Simulation summary

Pb2InTe2Br (Cmcm), (061) surface / r2SCAN+rVV10 / surface energy: 0.28 J/m²
AlN₅Nb₄ (P6₃/mmc), neutral Al vacancy, μ_Al at the Al-rich limit / DFT-r2SCAN / defect formation energy: 3.57 eV
AsBa₄BrTe₂ (Cmmm), neutral Br vacancy / r2SCAN+rVV10 / change of the net moment by a vacancy: 1 μB
F₃₀GeHfMg₄Sn₄ (P1) / derived from HSE06, and from the study of self-trapping (r2SCAN, with the carrier's self-interaction removed), with any spin-orbit correction / calculated band gap, with any spin-orbit shift, less the depth of the self-trapped hole's level: 1.65 eV
HfOs₃ReSc₂W (R3m) / DFT-r2SCAN / net moment: 0.00 μB per atom
1T-titanium(IV) sulfide / r2SCAN+rVV10 / barrier to sliding: 3.26 meV/Å² / barrier to sliding, at the harder gap if there are two: 3.26 meV/Å²
GaGeS₂ (P3̄m1) / DFT-r2SCAN / electronic permittivity by r2SCAN: 9.03
zinc chromate(VI) (Cmcm), (0 1 1) face / r2SCAN+rVV10 / semilocal ionisation energy: 8.11 eV / semilocal electron affinity: 5.92 eV
Co₃Pt (P2/c) / DFT-r2SCAN / net moment: 1.49 μB per atom
Ba₈K₈Nb₈PoS₃₁ (Pm) / HSEsol / energy of formation: -1.56 eV per atom
As₄Zr₅ (P6₃/mcm), O at an interstitial site / DFT-r2SCAN / binding energy of one added O atom: 2.62 eV / volume that one added O atom takes up: 17.6 Å³ / change of the cell's net moment with one O atom added: 0.00 μB
AlB₅Mn₄ (Pmmm) / DFT-r2SCAN / shear modulus: 129 GPa / Young's modulus: 305 GPa